Calculated properties

Task: estimate the r2SCAN result for CdSnGe2O6 in #146.
Answer: computed band gap 1.89 eV

Q: What does BLYP give for ScPdNiIn in #216?
A: The average volume per atom is 17.5 Å3/atom.

Q: What does PBEsol give for TaTiSi2As2 in #99?
A: The electronic density of states near the Fermi level (within about 0.2 eV) is 0.267 states/eV per atom, the Voigt–Reuss–Hill shear modulus is 109.6 GPa, the VRH Young's modulus is 266.1 GPa, the elastic stiffness coefficient c11 is 281.6 GPa, the elastic stiffness coefficient c12 is 96.83 GPa and the elastic stiffness coefficient c13 is 78.90 GPa.

Q: What does r2SCAN+D3(BJ) give for Se in #136?
A: The lowest ω_opt(Γ) (< 0 if imaginary) is -43.06 cm^-1.

Task: estimate the PBEsol result for Ga3AlBi3N in #25 (remark: without LO-TO splitting).
Answer: top zone-centre optical mode 666 cm^-1

Q: What does HSE06 give for MgCd3S3Te in Pmn21 (on the lattice of MgHg3S3Te)?
A: The computed min. direct gap is 2.304 eV.

Task: estimate the optB88-vdW result for BaPtInSn2 in #44.
Answer: average volume per atom 27.6 Å3/atom

When unstrained MgO (rock-salt, Fm-3m) is measured, the band gap is 7.8 eV (approximate).
Q: What does HSE06 give for MgO (+3% shear, axes [001] and [110])?
A: The computed min. direct gap is 6.421 eV.

Task: estimate the HSE06 result for BaCaOS in #186.
Answer: computed band gap 4.48 eV

Q: What does HSEsol give for MgAg2SnSe4 in #121?
A: The computed band gap is 0.99 eV.

Task: estimate the HSE06 result for ZrRhPt in P63/mmc.
Answer: ΔHf -1.09 eV per atom

Task: estimate the HSE06 result for Cs2KCo3Se6 in #12 (-2.4% (100) biaxial strain).
Answer: computed band gap 1.44 eV

Q: What does r2SCAN+rVV10 give for Zr4NiCu3 in #123?
A: The ΔHf is -0.15 eV per atom.

Task: estimate the HSE06 result for Pb2Zn2S3Te in #156.
Answer: computed min. direct gap 1.571 eV and hole effective mass mh* harmonically averaged over directions 0.339 m0

Task: estimate the HSE06 result for CsLuScF7 in #38.
Answer: computed min. direct gap 8.316 eV

Task: estimate the r2SCAN result for Sc3SeO2 in #71.
Answer: electronic density of states near the Fermi level (within about 0.2 eV) 0.581 states/eV per atom

Task: estimate the LDA result for KInO2 in #194 (in the KRhO2 lattice).
Answer: computed band gap 2.87 eV

Task: estimate the HLE16 result for BaMgAg2V2O8 in #147 (remark: doubtful).
Answer: electron band mass 7.11 m0

Q: What does r2SCAN give for Na3CdF6 in #146?
A: The lowest ω_opt(Γ) (< 0 if imaginary) is 126.0 cm^-1.

Task: estimate the PBEsol result for CuHg2GaS4 in #121 (remark: without LO-TO splitting).
Answer: top zone-centre optical mode 315 cm^-1

Q: What does vdW-DF give for V2MoFe in #225?
A: The electronic density of states near the Fermi level (within about 0.2 eV) is 0.627 states/eV per atom.

Q: What does r2SCAN+D4 give for Cs2KOBr in #123?
A: The computed min. direct gap is 0.767 eV.

Task: estimate the r2SCAN result for SrGaSb in #156.
Answer: lowest ω_opt(Γ) (< 0 if imaginary) 107.6 cm^-1, mean phonon thermal conductivity κph at a temperature of 300 K 5.959 W m⁻¹ K⁻¹, κ_lat ⊥ c at 300 K 6.565 W m⁻¹ K⁻¹, κph ∥ c at 300 K 4.746 W m⁻¹ K⁻¹ and mean κ_lat of the monoisotopic crystal at T = 300 K 5.995 W m⁻¹ K⁻¹

Q: What does HISS give for Sr2CN2F2 in #164 (+1% uniaxial strain parallel to [1-100])?
A: The computed band gap is 5.55 eV.

Q: What does r2SCAN give for Na3Pd in #139 (remark: without LO-TO splitting)?
A: The top zone-centre optical mode is 172 cm^-1.

Q: What does LDA give for ordered In0.5Al1.5O3 in #148?
A: The computed min. direct gap is 4.136 eV.

Q: What does r2SCAN+SOC give for TiPdPtGa in #216 (in the TiPdNiGa lattice)?
A: The computed band gap is 0.00 eV.

Task: estimate the mBEEF result for Pt2AgGa in #123.
Answer: average volume per atom 15.1 Å3/atom

Task: estimate the r2SCAN result for IrAgCu6 in #123.
Answer: average volume per atom 12.6 Å3/atom

Task: estimate the PBEsol result for ZrMoS3Te in P3m1.
Answer: total magnetic moment per atom 0.00 Bohr magnetons per atom

Task: estimate the vdW-DF-cx result for LaPdSi in #187 (-1.2% uniaxial strain parallel to [1-100]) (remark: doubtful: it relaxed to a cell whose proportions differ from the given one's by over 8%).
Answer: average volume per atom 21.8 Å3/atom

Task: estimate the r2SCAN+D4 result for LiCdInSe3 in #8 (+2.4% (001) biaxial strain, out-of-plane dimension fixed).
Answer: computed band gap 1.46 eV